We ran PBEsol on the band of the symmetric C-H stretch of CH2 bonded to C and N (one mode per cell) at the reacting site after the step (O)2Hf(NEtMe)2* + H2O → (O)2Hf(NEtMe)(OH)* + HNEtMe (earlier: Hf(NEtMe)4 binds at O-H and loses NEtMe as HNEtMe, then the grafted group loses NEtMe as HNEtMe to another O-H) on amorphous SiO2 with 4.1 OH per nm² (1.5 nm² cell) (remark: one small patch, and a learned potential made the glass; the product may have lower forms) and found that its mean bond length ⟨r⟩ of the stretching bonds is 1.110 Å. When the Ta_Hf–Hᵢ complex in monoclinic HfO₂ (in its lowest form at each charge) is calculated with HSE06 (remark: the supercell may bias an open shell's anisotropy; not checked against measurements), the lowest eigenvalue of the elastic dipole tensor in charge state -1, with the Fermi level at the VBM (positive for lattice expansion) is -5.1 eV, the intermediate principal component of the defect elastic dipole in charge state -1, Fermi energy at the valence-band maximum, positive for a defect that expands the host is 1.9 eV and the most positive principal value of the elastic dipole tensor for charge state -1, Fermi level pinned at the VBM (positive for an expansive defect) is 5.5 eV.